SnSi₅ (P6̄m2, no. 187), on the lattice of GeSi5
functional: r2SCAN
average nearest-neighbor distance: 2.331 Å
mean Sn-site bond distance (CN = 4): 2.468 Å

MgCd2ZnO4 (Pm), +1.8% shear strain between [100] and [010]
functional: r2SCAN
average nearest-neighbor distance: 2.025 Å
minimum first-shell coordination distance d_min of Mg: 1.955 Å
maximum first-shell Mg–neighbour separation r_max: 1.990 Å

VTaGe₄ (Pmc2₁, no. 26), +2% uniaxial strain along [001], other dimensions held
functional: r2SCAN
average nearest-neighbor distance: 2.606 Å
minimum first-shell coordination distance d_min of Ta: 2.680 Å
maximum first-shell Ta–neighbour separation r_max: 2.939 Å

Cs₂SnBr₃I₃ (Fmm2, no. 42), +3% shear strain between [001] and [010]
functional: PBEsol
average nearest-neighbor distance: 2.995 Å
minimum first-shell coordination distance d_min of I: 2.847 Å
maximum first-shell I–neighbour separation r_max: 2.857 Å

In3GaAs4 (R3m), +1.6% biaxial strain in the (0001) plane, other dimensions held
functional: r2SCAN
average nearest-neighbor distance: 2.597 Å
minimum first-shell coordination distance d_min of Ga: 2.468 Å
maximum first-shell Ga–neighbour separation r_max: 2.595 Å

spinel AgIn₅S₈, +2% biaxial strain in the (001) plane, other dimensions held
functional: PBEsol
average nearest-neighbor distance: 2.545 Å
minimum first-shell coordination distance d_min of S: 2.508 Å
maximum first-shell S–neighbour separation r_max: 2.727 Å

TaNbN2 (Ama2), +1.6% biaxial strain in the (100) plane, other dimensions held
functional: PBE
average nearest-neighbor distance: 2.249 Å
minimum first-shell coordination distance d_min of Ta: 2.243 Å
maximum first-shell Ta–neighbour separation r_max: 2.265 Å

Cr2PBr2I (Pmm2), +4.5% shear strain between [100] and [001]
functional: rev-vdW-DF2
average nearest-neighbor distance: 2.487 Å
minimum first-shell coordination distance d_min of P: 2.330 Å
maximum first-shell P–neighbour separation r_max: 2.339 Å

AuSb, 2D form, on the lattice of InSb
functional: PBE
average nearest-neighbor distance: 2.729 Å
geometric thickness (center to center of the outermost atoms): 2.873 Å
mean Au-site bond distance (CN = 8): 3.006 Å

CdHgZn2Te4 (I-4), +2.25% uniaxial strain along [110], other dimensions held
functional: PBEsol
average nearest-neighbor distance: 2.692 Å
minimum first-shell coordination distance d_min of Zn: 2.647 Å
maximum first-shell Zn–neighbour separation r_max: 2.660 Å

HfZrC₂ (R3̄m, no. 166), +3% shear strain between [1-100] and [0001]
functional: PBE
average nearest-neighbor distance: 2.301 Å
minimum first-shell coordination distance d_min of C: 2.296 Å
maximum first-shell C–neighbour separation r_max: 2.368 Å

Ni5Au3 (I4/mmm), -3% biaxial strain in the (110) plane, other dimensions held
functional: PBE
average nearest-neighbor distance: 2.575 Å
minimum first-shell coordination distance d_min of Ni: 2.575 Å
maximum first-shell Ni–neighbour separation r_max: 2.694 Å